| Formula | Symmetry | Case | experiment | Theory | Remark | Result |
|---|---|---|---|---|---|---|
| Pt<sub>2</sub>Au | I4/mmm | (110) face, 5.9 Å thick film | - | DFT-r2SCAN | - | electron work function 5.60 eV |
| Hf<sub>2</sub>PtSe<sub>4</sub>Te<sub>2</sub> | Cm | 2D sheet, N = 2 layers | - | rVV10 | - | computed minimum direct energy gap 0.328 eV |
| Rb<sub>2</sub>CaBr<sub>4</sub> | C2/m | - | - | HLE17 | doubtful | average electron effective mass 1.53 mₑ |
| MgHfNiZn | F-43m | point defect Cd<sub>Mg</sub>, 1 out of 8 | - | DFT-r2SCAN | - | substitutional energy 0.24 eV |
| In4GaPAs4 | Cm | neutral As vacancy (site 3 of 4), 30-atom cell | - | DFT-r2SCAN | - | average displacement of first-nearest-neighbor atoms away from the defect site -0.037 angstrom; largest atomic shift in the host crystal 0.562 angstrom |
| wurtzite aluminium arsenide | P6<sub>3</sub>mc | (11-20) face, 6.0 Å thick film | AlAs (zincblende, F-43m): electron affinity 3.5 eV (298 K) | rSCAN | - | CBM depth below vacuum 4.43 eV |
| Li<sub>2</sub>TlI<sub>3</sub> | P-4m2 | neutral point defect Vac<sub>I</sub> (4-fold site), relative to the pure elements, supercell of 48 atoms | - | DFT-HSE06 | doubtful: it includes the strain energy of another functional's geometry | E<sub>form</sub> 3.83 eV |
| wurtzite cadmium monoxide | - | (11-20) face, 7.2 Å thick film | - | HSEsol | - | IP 6.94 eV |
| BaPdGe<sub>3</sub> | - | (100)-oriented slab, with a thickness of about 9 Å | - | DFT-PBEsol | - | lattice parameter along the a axis 4.533 angstrom; unit-cell parameter b 10.27 angstrom; mean NN distance 2.674 angstrom; out-of-plane distance between the outermost atoms 6.951 angstrom |
| B19′ NiTi | - | (001) face, 4.6 Å thick film | bulk NiTi (martensite, P21/m): band gap 0 eV (metallic, no gap) | DFT (LDA) | - | computed bandgap 0.00 eV |
| Cu<sub>3</sub>In | C2/m | - | - | DFT-PBEsol | - | electronic density of states near the Fermi level (within about 0.4 eV) 0.283 states/eV per atom |
| TiPt2 | - | (010) film, about 8 Å thick, with Ag for the outermost Pt | - | DFT-HSE06 | - | electronic density of states near the Fermi level (within about 0.2 eV) 0.397 states/eV per atom; spin polarisation of the electronic states near the Fermi level 12.70 %; largest local magnetic moment (spin contribution) 1.068 Bohr magnetons |
| Zn<sub>3</sub>In<sub>2</sub>Se<sub>6</sub> | R3 | - | - | DFT-HSE06 | - | computed bandgap 1.90 eV |
| IrCoGa2 | P4/mmm | (110) surface, 4.2 Å film | - | DFT (LDA) | - | electronic density of states near the Fermi level (within about 0.2 eV) 1.290 states/eV per atom; spin polarisation of the electronic states near the Fermi level -57.89 %; largest local magnetic moment (spin contribution) 1.121 Bohr magnetons |
| Ge<sub>2</sub>O<sub>3</sub> | - | 2D sheet | - | DFT-r2SCAN | - | CBM depth below vacuum 1.93 eV |
| Fr<sub>2</sub>SnI<sub>4</sub> | I4/mmm | (001) face, 9.6 Å thick film | - | DFT-HSE06 | - | computed minimum direct energy gap 1.438 eV |
| Cu<sub>2</sub>ZnSiSSe<sub>3</sub> | Cm | - | - | TM | doubtful: it includes the strain energy of another functional's geometry | enthalpy of formation -0.36 eV per atom |
| CaNiO<sub>3</sub> | R-3c | (11-20) face, 8.0 Å thick film | - | DFT-r2SCAN | - | electronic density of states near the Fermi level (within about 0.2 eV) 0.490 states/eV per atom |
| bismuth orthoniobate | Cmc2<sub>1</sub> | (110) face, 11.3 Å thick film | - | DFT-HSE06 | - | surface formation energy 0.43 J/m^2 |
| BaIrAl2In2 | Pmc21 | - | - | DFT-HSE06 | - | enthalpy of formation -0.49 eV per atom |
| Cr<sub>2</sub>Ti<sub>2</sub>WC<sub>5</sub> | R-3m | point defect Mo<sub>W</sub>, 1 out of 4 | - | vdW-DF2 | - | electronic density of states near the Fermi level (within about 0.4 eV) 0.541 states/eV per atom; spin polarisation of the electronic states near the Fermi level 23.08 %; total spin magnetic moment of the cell 9.927 Bohr magnetons; largest local magnetic moment (spin contribution) 1.365 Bohr magnetons |
| La<sub>2</sub>Pd<sub>4</sub>GaAl<sub>3</sub> | C222 | - | - | DFT-r2SCAN | - | electronic density of states near the Fermi level (within about 0.4 eV) 0.623 states/eV per atom |
| Ca2Pd6Ge3 | P-62m | - | - | DFT-HSE06 | - | electronic density of states near the Fermi level (within about 0.4 eV) 0.372 states/eV per atom |
| Ta<sub>2</sub>Co<sub>5</sub>NiAl<sub>4</sub> | I4/mmm | - | - | TM | doubtful: it includes the strain energy of another functional's geometry | excess enthalpy over a mechanical mixture of P4/mmm TaCo<sub>3</sub>Al<sub>2</sub> and P4/mmm TaNi<sub>3</sub>Al<sub>2</sub> 2.267 meV/atom |
| CaLaPt4In2 | P-6m2 | Ag substituting for Pt (next to 3 Ca, 3 In, 1 La and 4 Pt), 1 in 16 | - | vdW-DF3-opt2 | doubtful | substitutional energy 0.86 eV |
| FePdNi<sub>4</sub> | C2/m | (110) face, 12.8 Å thick film | - | HSEsol | - | electronic density of states near the Fermi level (within about 0.2 eV) 0.260 states/eV per atom; spin polarisation of the electronic states near the Fermi level -22.63 %; largest local magnetic moment (spin contribution) 3.504 Bohr magnetons |
| ZrTaC<sub>2</sub> | P3m1 | neutral point defect Vac<sub>Zr</sub> (site 3 of 3), 36-site supercell | - | BEEF-vdW | - | electronic density of states near the Fermi level (within about 0.4 eV) 0.267 states/eV per atom |
| ordered Cd<sub>0.875</sub>Hg<sub>0.125</sub>S | P3m1 | - | - | DFT-HSE06 | - | computed largest energy gap near the Fermi level 1.680 eV; computed energy gap between occupied and unoccupied states 1.680 eV |
| magnesium diiodide | P3m1 | 2D sheet, 1L nanosheet | - | r2SCAN+D3(BJ)+SOC | - | directional harmonic mean hole mass ⟨1/m<sub>h</sub>*⟩⁻¹ 0.472 mₑ |
| MnPd<sub>2</sub>O<sub>6</sub> | P-31m | 2D sheet, 1L nanosheet | - | PBEsol+DMFT | - | computed bandgap 2.00 eV |
| Pd<sub>2</sub>P | Fm-3m | (111) face, 9.8 Å thick film | - | vdW-DF3-opt2 | - | electronic density of states near the Fermi level (within about 0.2 eV) 0.587 states/eV per atom |
| AlB2-type BaGa2 | P6/mmm | (11-20) surface, 13.1 Å film | - | TM | - | electronic density of states near the Fermi level (within about 0.2 eV) 0.856 states/eV per atom |